Calculated properties

formula & symmetry & case & functional & remark & result \\
\hline
TaNbRuN3 & Amm2 & - & PBEsol & - & formation energy -0.7 eV per atom \\
CdScS$_{2}$ & R$\bar{3}$m & same cell size and shape as MgScS$_{2}$ & HSE06 & - & mean density of states in a window of roughly ±0.2 eV centred on E$_{F}$ 0.455 states/eV per atom; Fermi velocity averaged over the Fermi surface 3.843 10⁵ m/s \\
ScZrP & P4/nmm & same cell size and shape as ScTiP & rVV10 & - & mean density of states in a window of roughly ±0.2 eV centred on E$_{F}$ 0.772 states/eV per atom \\
In$_{2}$Al$_{4}$P$_{3}$As$_{3}$ & P3m1 & - & LDA & doubtful: the result may owe much to the strain of another method's geometry & calculated smallest valence-to-conduction band gap at the same k-point 0.740 eV \\
MgTiGa$_{2}$ & P4/mmm & +0.8% uniaxial deformation along [001] & LDA & - & mean density of states in a window of roughly ±0.2 eV centred on E$_{F}$ 0.385 states/eV per atom; Fermi velocity averaged over the Fermi surface 5.183 10⁵ m/s; E$_{strained}$ − E$_{unstrained}$ 0.547 meV atom⁻¹; uniaxial stress (tension positive) 1.273 GPa \\
Co4N & Pm-3m & +0.8% biaxial strain in the (001) plane & r2SCAN+rVV10 & - & total magnetic moment per atom 1.4 μB per atom \\
CoGe & Pnma & - & PBEsol & - & formation energy -0.3 eV per atom \\
Sn$_{2}$S$_{2}$SeTe & P1 & - & rVV10 & - & volume 27 A^3/atom \\
Cs$_{2}$AlBr$_{5}$ & P4/mmm & - & DSH & - & calculated smallest valence-to-conduction band gap at the same k-point 5.737 eV \\
Cs$_{2}$PdS$_{2}$ & Immm & - & r2SCAN & - & hole eff. mass (directional harmonic avg.) 1.251 m_e \\
Mg$_{2}$AsH & R$\bar{3}$m & - & r2SCAN & - & crystal density 3.310 g/cm³; mean nearest-neighbor separation 2.600 Å; cell parameter a 4.169 Å; lattice parameter c 12.45 Å; mean distance between the arsenic site and the 6 closest atoms 2.671 Å \\
In$_{5}$AlP$_{2}$As$_{4}$ & R3 & - & PBEsol+D3(BJ) & - & formation energy -0.2 eV per atom \\